Computed values

Compound; Symmetry; Theory; Phonon-limited resistivity at 300 K along the best direction, with spin-orbit coupling [μΩ cm]; Ratio of the highest to the lowest resistivity by direction, with spin-orbit coupling; Phonon-limited resistivity at 77 K by Ziman's formula, with spin-orbit coupling [μΩ cm]; Rise of the phonon-limited resistivity with temperature at 300 K, with spin-orbit coupling [% per K]; Drude lifetime of the electrons at 300 K, with spin-orbit coupling [fs]; Plasma energy in PBEsol, with spin-orbit coupling [eV]
Cu2Ta3; I4/mmm; GGA-PBEsol; 18.27; 3.02; 4.00; 0.355; 9.9; 4.59
Bi2K; Fd-3m; GGA-PBEsol; 42.17; 1.00; 9.96; 0.337; 5.4; 4.64
La4Te3; Cmmm; GGA-PBEsol; 51.21; 1.82; 14.08; 0.343; 14.4; 2.26